DFT results

wurtzite GaN alloyed with Li and Si at 8.33% and 16.7% of the cation sites, respectively, stress-free, one quasi-random Ga36Si8Li4N48 cell, uniform polarization reversal through the layered hexagonal structure; LDA (remark: the same calculation in r2SCAN+rVV10 missed its lab check; real films switch at far lower fields); intrinsic coercive field from the maximum slope of the switching path, forward: 46.4 MV/cm; intrinsic Ec from the steepest slope of the path (backward): 45.8 MV/cm
Rh/Rh(111), single adatom at an A-type step with alternating Rh and Bi edge atoms; transition-state theory on RPBE with PBEsol's prefactor (remark: the same calculation in r2SCAN+rVV10 missed its lab check on barriers; the adatom is metastable, as it's lower once it enters or rearranges the surface; the added element's arrangement is assumed; the prefactor is assumed, and may be tenfold off); terrace diffusion hop rate per path at 25 °C: 3.8e+10 s⁻¹; terrace diffusion hop rate per path at 100 °C: 9.6e+10 s⁻¹
reaction [Pt(C₃H₃O₄)(H₂O)₃]⁺ ⇌ [Pt(C₃H₂O₄)(H₂O)₂] + H₂O + H⁺ in aqueous solution, ligand, in any protonation state: malonate; r2SCAN-D4/SMD//B3LYP-D4 with no outer waters and a literature proton hydration energy (remark: the same calculation in ωB97M-V/SMD missed its lab check; the method's mean absolute error on like measurements is 4.0 log units; a structure keeps a stray imaginary mode); −log Ka at 25 °C: -5.5
the reaction Ru(Me-amd)2(CO)2* → Ru(Me-amd)(CO)2* + Me-amd* on Ru(10-15) precovered with 10.6 B per nm², 1.69 nm² cell, Me-amd: N,N'-dimethylacetamidinate; rev-vdW-DF2 (remark: this method missed its lab check on clean surfaces' barriers; the surface itself rearranges; the search may have missed a lower arrangement of the layer; only an estimate, as no saddle converged; it binds differently on the clean surface); transition-state energy relative to that on the clean surface, both referenced to the gas phase: 2.39 eV
penetration of atomic nitrogen into the silicon-terminated (111) surface of NiSi₂, the most weakly bound atom of an adsorbed layer of 5.9 N atoms/nm² (3 per cell), with the others left on the surface, from its most stable site on the surface to that up to 2.58 Å deep; rev-vdW-DF2 + harmonic transition-state theory (remark: not checked against measurements; the layer reconstructs the surface, and other reconstructions may be lower; a whole plane shifted sideways, so it may depend on the slab's size; the saddle leads to a state with a displaced host atom); decadic logarithm of the 200 °C rate coefficient in s⁻¹: -1.8; decadic logarithm of the 300 °C rate coefficient in s⁻¹: 0.8; decadic logarithm of the 400 °C rate coefficient in s⁻¹: 2.6
bare monoclinic HfO2(001), F atom (in C5HF6O2; bonded to C, and to Hf of the surface) of reacted hexafluoroacetylacetone (enol) (split into C5HF6O2 (on Hf and O) and H (on O)), coverage 0.95 per nm²; PBEsol ΔSCF on r2SCAN+rVV10 geometries (remark: not checked against measurements; the surface is metastable, as it has a lower form; other products may be lower); core-level F 1s binding-energy shift (relative to F bonded to C in gaseous Hhfac, F-C 1.35 Å): -1.22 eV
O interstitial defect in a low-density amorphous InGaZnO₄ network (4.75 g cm⁻³), at a site where it rests at charge 0 as a peroxide ion, with O bonded to Ga at 1.91 Å, In at 2.21 Å, and O bonded to Zn at 2.06 Å, In at 2.22 Å, Fermi level at the conduction band minimum, against ½O2; DD-PBE0 (remark: a learned potential made the glass; not checked against measurements, and a related check on crystals missed; one site in one model; a lower form exists); defect formation energy, q = 0: 0.79 eV
O vacancy with added H near the HfO₂/Ge(001) interface, 0.4 Å into the amorphous HfO2 from interface 1, the upper (001) face of Ge against HfO2; HISS (remark: one site in one model; includes a wider rearrangement of the stack; not checked against measurements); energy gain on capture of a free H atom (positive if bound) without change of the charge state 0: 2.10 eV; Eb vs. free H atom (EF = EV of Ge, positive if bound): 4.48 eV
clean NiSi(010) (Pnma setting, b the shortest axis), C atom (bonded to 3 H and C; one of 2 alike) of intact adsorbed ZnEt2, coverage 0.44 per nm²; PBEsol ΔSCF on r2SCAN+rVV10 geometries (remark: its lab check passed, but had no case like this; the thin slab distorts; the surface is metastable, as it has a lower form; at best metastable, as a reacted form is lower); EB(C 1s) (EF = 0, calibrated to one experimental line): 284.08 eV
Pd interstitial in a-HfO₂, charge 0, mean over cells' lowest sites; r2SCAN (remark: not checked against measurements; a learned potential made the glass; the glass settled further in some cells); solution energy referenced to bulk Pd: 1.49 eV; solution energy with a gas-phase Pd atom as reference: -2.60 eV
additional N atom in a-Ru₃₇Ta₃₇N₂₆, mean over cells; r2SCAN (remark: not checked against measurements; exchange with the host's own atoms wasn't searched, and may be easier; a learned potential made the glass); quantum zero-point correction to the permeation activation energy from molecular N₂ gas: -0.01 eV; zero-point vibrational correction to Ea for diffusion: -0.03 eV
the transition state of the gas-phase ligand exchange RuOF4 + SiH(CH3)3 → RuH(O)F3 + SiF(CH3)3, singlet path; ωB97X-D3(BJ); length of the breaking Ru–F bond: 1.98 Å; Ru-F Mayer bond order (breaking bond): 0.54; length of the breaking Si–H bond: 1.62 Å; Si-H Mayer bond order (breaking bond): 0.42; forming Ru–H bond length: 1.76 Å; Mayer bond order of the incipient Ru···H bond: 0.46
non-crystalline In–Ga–Zn oxide with [In]:[Ga]:[Zn] = 1:1:4, Zn atom (bonded to 4 O; 3.81 Å from the defect) at an O vacancy (charge 0; the missing O was bonded to 4 Zn; nearest metals Zn at 1.6 Å, Zn at 1.7 Å, Zn at 1.8 Å, Zn at 1.8 Å and Ga at 3.5 Å); HSE06 on r2SCAN geometries (remark: such values missed their lab check; a learned potential made the glass); ⁶⁷Zn C_Q: -31.1 MHz
a-Ta₂O₅ surface with OH coverage of 4.7 nm⁻², etch step *Ta + *OH + HF(g) + NH3(g) → *Ta-F + H2O(g) + NH3(g) (HF turning OH into H2O, with NH3 as the proton's relay), at a site with one Ta that starts bonded to O at 1.88, O at 1.89, O at 1.90, O at 1.91 and O at 2.05 Å, 1.27 nm² cell; r2SCAN+rVV10 (remark: not checked against measurements; one patch of a glass that a learned potential made; the surface is metastable, as it has a lower form); co-adsorption energy of the two reactant molecules (negative if bound): -1.64 eV; ΔE (separated reactants → separated products): -0.41 eV; reaction energy ΔE at the most favourable site found (isolated reactants to isolated products): -0.57 eV; reaction energy before product desorption (relative to isolated reactants): -2.05 eV
hexagonal GaN, nitrogen–hydrogen complex (Nᵢ–Hᵢ), net spin 1 μB at charge +1 and 0 μB at charge 0; r2SCAN (remark: such values missed their lab check); E_rel (q = +1, from the q = 0 geometry): 0.90 eV; HR factor, q = +1, starting at the q = 0 geometry: 24; effective phonon energy ħΩ in charge state +1, along the +1/0 configuration coordinate: 34 meV; E_rel (q = 0, from the q = +1 geometry): 0.76 eV; HR factor, q = 0, starting at the q = +1 geometry: 20; effective phonon energy ħΩ in charge state 0, along the +1/0 configuration coordinate: 35 meV
vitreous GeO₂, reaction Ge-O + NH3 → Ge-NH2 + H-O of one molecule with one Ge-O bond, at one 1.77 Å bond picked for a low transition state, with the attacked Ge bonded to 4 O, and the leaving O to 2 Ge at an angle of 114° to the bond; r2SCAN+rVV10 (remark: this method missed its lab check on reaction energies; a learned potential made the glass); reaction free energy (25 °C, 1 bar of each gas): -0.18 eV; reaction free energy (400 °C, 1 bar of each gas): 0.45 eV; reaction free energy (900 °C, 1 bar of each gas): 1.25 eV
CH₃OH* dissociation into CH₂OH* + H* on the Mo(110) surface at an acac coverage of 2.3 nm⁻², 1.75 nm² cell, acac: acetylacetonate; r2SCAN+rVV10//rev-vdW-DF2 (remark: not checked against measurements; the layer has a lower arrangement that the search missed); reaction energy with each species adsorbed separately: -0.35 eV
O-capped TiN(111), 1 ML O at next-layer N sites, H on one O in three, band of the Mo-O stretch of O bonded to Mo and three Ti (mixed with the symmetric Ti-O stretch of O bonded to Mo and three Ti; one mode per cell) at the reacting site after the step O-H* + MoO2Cl2 → O-MoO2Cl* + HCl, 0.9 nm² cell; rev-vdW-DF2 (remark: an idealized termination; the product may have lower forms); mean length of the bonds involved in the stretch: 1.917 Å
pristine Au(111), N atom (in C2H6N; bonded to 2 C, and to 2 Au of the surface) of the adsorbed product of the step SiMe3(NMe2) → SiMe3* + NMe2*, coverage 0.86 per nm²; RPBE ΔSCF on r2SCAN+rVV10 geometries (remark: not checked against measurements; the real surface's full reconstruction is left out; the product may have lower forms); core-level N 1s binding-energy shift (relative to N bonded to 2 C and Si in gaseous SiMe3(NMe2), after adding the adsorbate-free surface's work function): -1.27 eV
ZnF2(110), ligand transfer F* + GeCl4 → Cl* + GeFCl3, which hands Cl to a top Zn atom (originally bonded to 5 F), 1.65 nm² cell; ωB97M-V//r2SCAN+rVV10 (remark: r2SCAN+rVV10 missed its lab check on barriers); barrier height measured from the adsorbed state: 0.56 eV; energy of the TS referenced to the separated reactants: -0.24 eV; ETS − E_products(ads): 0.33 eV
pristine Al(111), ordered monolayer of the sulfonic acid C8H18O3S (R-SO3H → RSO3* + ½ H2, R = octyl), 4.84 molecules per nm², 1 per cell; BEEF-vdW on rev-vdW-DF2 geometries (remark: this kind of calculation missed its lab check; such changes were mostly too negative; a thicker slab binds a little more weakly); WF shift vs. uncoated substrate: -1.87 eV
non-crystalline In–Ga–Zn oxide with [In]:[Ga]:[Zn] = 4:1:1, O atom (bonded to 2 In and 1 Zn; 3.12 Å from the defect) at interstitial H (charge +1; as a hydroxyl; nearest metals Ga at 2.6 Å, In at 2.6 Å, In at 2.8 Å, In at 3.0 Å and In at 3.3 Å); r2SCAN (remark: such values missed their lab check; a learned potential made the glass; the structure isn't a minimum in HSE06; includes a lasting rearrangement of the glass); C_Q(¹⁷O): 4.37 MHz; electric field gradient asymmetry parameter: 0.73
β-Si3N4(0001) with 6.0 OH and 6.0 NH per nm², C atom (in C16H40N4Ta, which has no bond to the surface; bonded to 3 H and C; one of 9 alike) of reacted Ta(NtBu)(NEt2)3 (turned into C16H40N4Ta (with H from the slab, with no bond to the surface)), coverage 0.67 per nm²; HSE06 ΔSCF on r2SCAN+rVV10 geometries (remark: not checked against measurements; the surface is metastable, as it has a lower form; other products may be lower); core-level C 1s binding-energy shift (relative to C bonded to 3 H and C in gaseous Ta(NtBu)(NEt2)3, a mean over 9 such atoms): 0.91 eV
HfO₂ (polar orthorhombic, No. 29) doped with Y and V on 3.12% and 3.12% of the cation sites respectively, stress-free, one quasi-random Hf30YVO64 cell, single domain, axis 1 the long one and 3 along the polarization as counted from fluorite; HSE06 (remark: not checked against measurements); stiffness matrix element C44: 89 GPa; stiffness matrix element C55: 70 GPa; stiffness matrix element C66: 116 GPa
sublimation 1/2 Co2(C8H17N2)4(s) → CoC16H34N4(g) (C8H17N2 has SMILES CC[N-]C(C)=NC(C)(C)C), molecular crystal, space group P21/c, 4 formula units per primitive cell; rev-vdW-DF2 (remark: this method missed its lab check on differences between like compounds; this functional's sublimation energies depend on the pseudopotentials); static energy of sublimation ΔE_sub, phonons and molecular vibrations excluded: 127.4 kJ/mol; enthalpy of sublimation at 298 K, estimated as the static sublimation energy minus 2RT: 122.5 kJ/mol
non-crystalline In–Ga–Zn oxide with [In]:[Ga]:[Zn] = 5:1:3, O atom (bonded to 2 In and 2 Zn; 3.01 Å from the defect) at an O vacancy (charge +2; the missing O was bonded to 1 In and 3 Zn; nearest metals Zn at 2.2 Å, In at 2.2 Å, Zn at 2.3 Å, Zn at 2.3 Å and In at 2.8 Å); r2SCAN (remark: such values missed their lab check; a learned potential made the glass); C_Q(¹⁷O): -2.10 MHz; electric field gradient asymmetry parameter: 0.32
otherwise H-covered 3C-SiC(001)-2×1, reaction NH3(g) → NH2* + H* (dissociative adsorption) at the two atoms of one dimer (bare Si and bare Si), 1.52 nm² cell; RPBE//r2SCAN+rVV10 (remark: r2SCAN+rVV10 missed its lab check on barriers); ΔE‡ (from the adsorbed state): 0.78 eV; apparent barrier referenced to separated reactants: -0.30 eV; reverse barrier height Eb,rev: 2.36 eV
reaction H2* → 2 H* on Si-terminated TaSi2(10-12) precovered with 15.7 H per nm², 1.53 nm² cell; r2SCAN+rVV10//rev-vdW-DF2 (remark: the same calculation in rev-vdW-DF2 missed its lab check on clean surfaces' barriers; the layer has a lower arrangement that the search missed; the surface itself rearranges; counts from the reactant's rearranged layer; the search may have missed a lower arrangement of the layer; DFT didn't follow the whole path; the clean surface's value is doubtful); transition-state energy relative to that on the clean surface, both referenced to the gas phase: 0.41 eV
clean W(110) surface after addition of 1.2 F/nm², recoil ejection of WF from the surface, kick along the outward normal to the group WF as a whole with ligands that it shared with its neighbours, which has 10 W-W and 1 F-W bonds to the surface and whose W lies 1.62 Å below the highest atom, 0.85 nm² cell at 0 K, one trajectory after a recoil of 11.43 eV; r2SCAN molecular dynamics; largest slab-atom displacement at the moment the ejected WF comes clear: 0.20 Å
amorphous ternary oxide containing gallium and zinc in a mole ratio of 5 to 1, Zn atom (neighbours O at 1.87, 1.98, 2.00 and 2.47 Å; nearest metal Zn at 2.87 Å; 3.32 Å from the defect) at an O vacancy (charge +2; the missing O was bonded to 3 Ga; nearest metals Ga at 2.3 Å, Ga at 2.3 Å, Ga at 2.9 Å, Ga at 3.0 Å and Zn at 3.3 Å); r2SCAN (remark: not checked against measurements; a learned potential made the glass; includes a lasting rearrangement of the glass; without the cell's charged background, about 0.2 eV higher per unit of positive charge; with the core hole its sign may differ); initial-state chemical shift of the Zn 1s binding energy from its mean in the defect-free film: 0.56 eV; Zn 1s binding energy shift in the initial-state approximation, relative to the same atom without the defect: 0.59 eV
cubic ZnSe, vacancy–indium complex (VSe–InZn), charge -1, atom: Se with 3 Zn at 2.44 to 2.45 Å and 1 In at 2.79 Å, 2.5 Å from the defect; r2SCAN; Se Bader charge q (ground state): -0.83 e; Se Bader charge variation ΔQ with respect to the perfect lattice: -0.03 e
TiAlN₂ (titanium aluminum nitride) (I4₁/amd), Gaᵢ diffusion, an ordered alloy; r2SCAN; Bader atomic charge of gallium in the transition-state configuration: 1.13 e; transition-state gallium magnetic moment: 0 μB; transition-state relaxation volume: 22.1 Å3; closest Ga-N contact in the saddle-point configuration: 1.81 Å; closest Ga-Al contact in the saddle-point configuration: 2.08 Å; closest Ga-Ti contact in the saddle-point configuration: 2.23 Å